We ran r²SCAN+rVV10 on ordered Mg0.5Cd0.5S [Pna21, #33] and found that its density is 3.52 g cm⁻³, its energy relative to competing phases is 24 meV per atom and its E_coh per atom is 3.53 eV atom⁻¹.
We ran r²SCAN on CdCa11O12 [P4/mmm, #123] and found that its density is 3.76 g cm⁻³, its energy relative to competing phases is 1 meV per atom and its E_coh per atom is 5.48 eV atom⁻¹.
When V3N2 [R-3c, #167] is calculated with r²SCAN, the density is 6.18 g cm⁻³, the energy relative to competing phases is 47 meV per atom, the E_coh per atom is 5.87 eV atom⁻¹ and the total density of states (TDOS) at E_F is 0.70 per eV per atom.
We ran r²SCAN on BiRh3Mn2 [P-3m1, #164] and found that its density is 11.08 g cm⁻³, its energy relative to competing phases is 41 meV per atom, its E_coh per atom is 4.49 eV atom⁻¹ and its total density of states (TDOS) at E_F is 0.29 per eV per atom.
We ran r²SCAN+rVV10 on BaLa3Sb2Te2 [P4/mmm] and found that its density is 6.03 g cm⁻³, its energy relative to competing phases is 70 meV per atom, its E_coh per atom is 4.90 eV atom⁻¹ and its total density of states (TDOS) at E_F is 0.31 per eV per atom.
Experimentally, RbIO4 (I41/a) has a density of 3.92 g/cm³. We ran r²SCAN+rVV10 on rubidium periodate (RbIO4) [I41/a, #88] (no spin) and found that its density is 4.16 g cm⁻³ and its E_coh per atom is 3.08 eV atom⁻¹.
We ran r²SCAN on NiCu2Sn3 [Cmmm] and found that its density is 8.22 g cm⁻³, its energy relative to competing phases is 99 meV per atom, its E_coh per atom is 3.66 eV atom⁻¹ and its total density of states (TDOS) at E_F is 0.40 per eV per atom.
We ran r²SCAN+U on W2SrO6 [C2/m, #12] and found that its density is 7.07 g cm⁻³ and its energy relative to competing phases is 80 meV per atom.
When ULu2O6 [P-3m1, #164] is calculated with r²SCAN, the density is 10.24 g cm⁻³, the energy relative to competing phases is 31 meV per atom and the E_coh per atom is 7.13 eV atom⁻¹.
When Hf16Ni31InAl16 [I-4m2] is calculated with r²SCAN, the density is 9.69 g cm⁻³, the energy relative to competing phases is 42 meV per atom, the E_coh per atom is 5.38 eV atom⁻¹ and the total density of states (TDOS) at E_F is 0.68 per eV per atom.
In the lab, SrTiO3 (perovskite, cubic, Pm-3m) shows a density of 5.116 g/cm³ (298 K, X-ray). When antiferrodistortive strontium titanate is calculated with r²SCAN, the density is 5.12 g cm⁻³, the energy relative to competing phases is -46 meV per atom and the E_coh per atom is 6.44 eV atom⁻¹.
We ran r²SCAN on W2Ge [P4/nmm, #129] and found that its density is 15.78 g cm⁻³, its energy relative to competing phases is 74 meV per atom, its E_coh per atom is 6.53 eV atom⁻¹ and its total density of states (TDOS) at E_F is 0.20 per eV per atom.
We ran r²SCAN on Mg3Na6Ge4Se12 [P2, #3] and found that its density is 3.99 g cm⁻³, its energy relative to competing phases is 21 meV per atom and its E_coh per atom is 3.32 eV atom⁻¹.
We ran r²SCAN+rVV10 on ordered Sr0.75Ca0.25Se [Cmmm, #65] and found that its density is 4.39 g cm⁻³, its energy relative to competing phases is 12 meV per atom and its E_coh per atom is 4.71 eV atom⁻¹.
We ran r²SCAN on RuWV6 [P4/mmm, #123] and found that its density is 9.08 g cm⁻³, its energy relative to competing phases is 10 meV per atom, its E_coh per atom is 5.49 eV atom⁻¹ and its total density of states (TDOS) at E_F is 0.92 per eV per atom.
We ran r²SCAN+rVV10 on Ba3CuAg [C2/m] and found that its density is 4.73 g cm⁻³ and its E_coh per atom is 2.86 eV atom⁻¹.